Computed values

We ran PBEsol on perovskite-phase SrHfO3 with Sn occupying 4 of the Hf sites in 8 formula units (one special quasirandom structure, stress-free) (remark: not checked against measurements) and found that its energy relative to 0.5 perovskite SrHfO3 + 0.5 perovskite SrSnO3 is -36.1 meV per formula unit.